Simulation summary

1. dehydrated a-SiO2 (strained, exposed Si sites, 1.4 free OH nm⁻²), C atom (in C5HF6O2; bonded to H and 2 C) of reacted hexafluoroacetylacetone (enol) (split into C5HF6O2 (on Si) and H (on O)), coverage 0.69 per nm²: r2SCAN on r2SCAN+rVV10 geometries (remark: one small patch, and a learned potential made the glass; the surface is metastable, as it has a lower form; other products may be lower) Bader charge of C (ground state) 0.15 e, Bader charge of C (with the core hole, counting its charge) -1.21 e, adsorbate's gain of Bader electrons with the core hole (which overstates the charge transfer) 0.08
2. uncovered (0001) face of ruthenium, C atom (bonded to 3 H and C, and to Ru of the surface) of intact adsorbed acetylacetone (enol), coverage 0.99 per nm²: r2SCAN on r2SCAN+rVV10 geometries Bader charge of C (ground state) -0.08 e, Bader charge of C (with the core hole, counting its charge) -1.13 e, adsorbate's gain of Bader electrons with the core hole (which overstates the charge transfer) 0.66